We ran r2SCAN+rVV10//rev-vdW-DF2 on Ru(acac)2(CO) adsorbed on Ru(10-15) (acac: acetylacetonate) (remark: the same calculation in rev-vdW-DF2 missed its lab check) and found that its E_form using solid Ru and CH4, H2O and H2 gases as references is 8.81 eV.
When O_i in amorphous InGaZnO4 with a low mass density of 5.53 g/cm³ (where the defect of charge 0 is a peroxide species, first O coordinated to Ga at 1.87 Å and Zn at 1.95 Å, second to Zn at 1.96 and 2.19 Å, E_F at the bottom of the conduction band, with respect to 1/2 O2) is calculated with DD-PBE0 (remark: a learned potential made the glass; not checked against measurements, and a related check on crystals missed; one site in one model), the energy of formation for charge state -2 is -1.87 eV.